Simulation summary

* cyclo[C(CH2CH3)(O)CHCHCHCHCH]_ads → cyclo[C(CH2CH3)(O)CHCCHCHCH]_ads + H_ads at the ruthenium (0001) surface: rev-vdW-DF2 (remark: this method missed its lab check) activation energy from the adsorbed reactant 0.83 eV
* reaction MoCpN(CO)* → MoN(CO)* + (Cp)* on Mo(110): r2SCAN+rVV10//rev-vdW-DF2 (remark: the same calculation in rev-vdW-DF2 missed its lab check; only an estimate, as no saddle converged) activation energy from the adsorbed reactant 1.53 eV